Calculated properties

intermetallic Pd₃Pt₂Zn₃ in Immm
functional: r²SCAN
C44: 60.8 GPa
C55: 84.7 GPa
C66: 83.6 GPa